According to PBEsol, the (11-20) surface of Sc4Pt2AgZn [R-3m] (4.7 Å film) has a γ_surf of 1.3 J m⁻².
According to MS0, the (100) surface of Ba2AgSbO6 [I4/m] (5.6 Å film) (remark: doubtful: it includes the strain energy of another functional's geometry) has a γ_surf of 0.9 J m⁻².